When a sheet of Ni2SeS3 is calculated with optB86b-vdW, the ionization energy is 5.56 eV. We ran r²SCAN on B substituting for C (site 1 of 8) in Zr3NbSi4C8 (space group Pm) (1 in 16) and found that its lattice constant a is 5.673 angstrom, its length of lattice vector b is 3.271 angstrom, its unit cell dimension c is 11.07 angstrom, its mean dopant–neighbour distance over the 4 closest atoms is 2.072 angstrom and its volume change per atom is 1.055 %. When FeIrTi2 (space group P4/mmm) is calculated with GGA-PBEsol, the V/N is 13.6 Å³/atom. When a substitutional Sb impurity at the As site (Sb_As) (site 2 of 2) in As5Ca8S (space group I-4) (substitution level 1/10) is calculated with SOGGA11, the electronic density of states near the Fermi level (within about 0.4 eV) is 0.467 states/eV per atom. We ran r2SCAN+D3(BJ) on a substitutional Cd impurity at the Ti site (Cd_Ti) in MoSe8Ti2W (space group Imm2) (substitution level 1/4) and found that its ΔE_sub is 3.55 eV. When ordered Ba0.5Sr0.5F (space group R-3m) is calculated with HSE, the calculated VBM–CBM gap is 0.00 eV. We ran r2SCAN+SOC on a neutral H interstitial in RhAsP (space group P1) (36-atom cell, from the pure elements) (remark: doubtful: it includes the strain energy of another functional's geometry) and found that its E_form is 1.14 eV. We ran r²SCAN on the (100) face of KP2Rh2 (space group I4/mmm) (3.9 Å thick) and found that its surface energy is 1.11 J/m^2. When a neutral Be-on-As antisite (Be_As) in AsBeGeP (space group I212121) (supercell size: 64 atoms) is calculated with r²SCAN, the average outward breathing displacement of the defect's nearest neighbours is 0.031 angstrom and the maximum atomic displacement in the host lattice is 0.189 angstrom. We ran SCAN on a substitutional P impurity at the Sn site (P_Sn) (next to 2 Ge and 2 Si) in GeSi9Sn2 (space group P1) (substitution level 1/4) (remark: doubtful: it includes the strain energy of another functional's geometry) and found that its ΔE_sub is -0.09 eV. We ran GAM on a neutral Mg vacancy (next to 6 In and 2 Mg) in Ca3Mg3In8 (space group C2/m) (28-atom cell) and found that its electronic density of states near the Fermi level (within about 0.4 eV) is 0.419 states/eV per atom. When Cl4Lu3O4Yb (space group Pm) is calculated with rev-vdW-DF2, the E_mix (ref. YbOCl and LuOCl, both R-3m) is -0.036 meV atom⁻¹. We ran GGA-PBEsol on a neutral W vacancy in LiFeW2O8 (space group C2/c) (48-atom cell, from the pure elements) (remark: not the ground state) and found that its E_form is 10.72 eV. When GaNi2Si (space group P4/mmm) is calculated with GGA-PBEsol, the heat of formation is -0.46 eV per atom. We ran GGA-PBEsol on AgMnZn (space group P4/nmm) and found that its electronic density of states near the Fermi level (within about 0.4 eV) is 0.595 states/eV per atom. When a (010) thin film of C5Hf3NbV (with a thickness of about 9 Å, orientation given in the ordered crystal's own axes) is calculated with HSE, the workfunction is 3.76 eV.